DFT results

Q: What does HSE06 give for Sn6AlGa2N3 [No. 12]?
A: The formation energy is 0.48 eV per atom.

Q: What does GFN1-xTB (tight binding) give for In5P4Sb [No. 119] (uniaxial [001] strain of -0.75%)?
A: The volume is 27.9 Å³ per atom.

Q: What does GGA-PBEsol give for La8Sb2Te4SeS [No. 12]?
A: The volume is 31.2 Å³ per atom.

Task: estimate the MACE-MPA-0 (machine-learned potential) result for Eu2Zn7Al [P-4m2] (+1% uniaxial strain along [110]).
Answer: volume 20.1 Å³ per atom

Q: What does HSE12s give for HfRh5 [No. 65] (+1% (001) biaxial strain, out-of-plane dimension fixed)?
A: The density of states within about 0.2 eV of the Fermi level is 0.692 states/eV per atom, the energy relative to the unstrained cell is 5.161 meV/atom and the mean in-plane stress, positive in tension is 5.516 GPa.

Q: What does r²SCAN give for Mg2NiO4 [No. 65] (remark: doubtful)?
A: The mean electron effective mass is 0.82 electron masses.

Task: estimate the r²SCAN result for SnAlF5 [No. 71].
Answer: onset of strong absorption (10 per μm) 4.510 eV, reflectance at 589 nm 5.964 %, refractive index at 589 nm 1.646, extinction coefficient at 589 nm 0.000, refractive index at 193 nm 1.762 and extinction coefficient at 193 nm 0.788

Q: What does r²SCAN give for NiBiO4 [No. 109]?
A: The formation energy is -0.92 eV per atom.

Task: estimate the MGGAC result for Li3BiO4 [No. 217] (at the lattice parameters of Li3NbO4).
Answer: onset of strong absorption (10 per μm) 3.167 eV, reflectance at 589 nm 12.31 %, refractive index at 589 nm 2.081, extinction coefficient at 589 nm 0.000, refractive index at 193 nm 1.764 and extinction coefficient at 193 nm 0.247

Q: What does HSE06 give for Cs2PbHgCl6 [No. 139]?
A: The lattice constant a is 7.795 Å, the lattice constant c is 11.04 Å, the density is 4.389 g/cm³ and the mean distance to the nearest neighbour is 2.935 Å.

Task: estimate the G0W0+BSE result for SnS2O8 [C2/m] (at 3 GPa).
Answer: binding energy of the lowest direct exciton 1.043 eV and refractive index at 589 nm with excitons 1.734

Task: estimate the AM05 result for Pd2CuSn [No. 225].
Answer: density of states within about 0.2 eV of the Fermi level 0.378 states/eV per atom and mean Fermi velocity 9.286 10⁵ m/s